With DFT (PBEsol), we obtain for GeSi$_2$N$_4$ in P2$_1$/m a formation energy of -0.86 eV atom⁻¹.

Calculations on WCoPtNi in Pmmm with DFT (PBE) (remark: doubtful: it includes the strain energy of another functional's geometry) yield a formation energy of -0.01 eV atom⁻¹.

Calculations on MgSb$_2$TiS$_6$ in R3 with r2SCAN meta-GGA (remark: doubtful: it includes the strain energy of another functional's geometry) yield a formation energy of -0.89 eV atom⁻¹.

With DFT (PBE), we obtain for Pb$_2$SiN$_2$Cl$_2$ in C2/m a formation energy of -0.37 eV atom⁻¹.

With vdW-DF-cx, we obtain for Al$_4$PAs$_2$Sb in R3m a formation energy of -0.39 eV atom⁻¹.

Calculations on ZrSnS$_2$Se$_2$ in P2/m with optB88-vdW (remark: doubtful: it includes the strain energy of another functional's geometry) yield a formation energy of -0.88 eV atom⁻¹.

Calculations on Ga$_3$BAs$_3$Sb in Cm with PET-OMat-S+D3(BJ) (machine-learned potential) yield a formation energy of -0.01 eV atom⁻¹.

With DFT-LDA, we obtain for ScAlO$_3$ in R$\bar{3}$c a formation energy of -3.58 eV atom⁻¹.

Calculations on TaP in P$\bar{6}$m2 with DFT-LDA yield a formation energy of -1.04 eV atom⁻¹.

Calculations on GeBi$_2$S$_2$Te$_2$ in Imm2 with DFT (PBE) yield a formation energy of -0.14 eV atom⁻¹.

Calculations on CdZn2O3 in P3m1 with DFT (PBE) yield a formation energy of -1.25 eV atom⁻¹.

With vdW-DF, we obtain for GaAl$_2$P$_2$As in Imm2 a formation energy of -0.64 eV atom⁻¹.